{"compound": "B-Ta2O5", "space_group": "C2/c", "system": "calcium substitutional on tantalum", "method": "DFT-r2SCAN", "Bader charge of the Ca atom in charge state -1 [e]": 1.60, "Bader charge of the Ca atom in charge state -3 [e]": 1.59}